DFT-r2SCAN run on SrThCl6 [R-3], shear strain of +1.5% between the [11-20] and [0001] directions finished: lowest optical phonon frequency at Γ (imaginary shown as negative) = 51.34 cm^-1, ε_∞ (isotropic average) = 2.764, mean long-wavelength refractive index = 1.663